Computed values

Within SG4, AlCuTe2 in No. 31 (remark: without LO-TO splitting) is found to have an ω_max(Γ) of 347 cm⁻¹.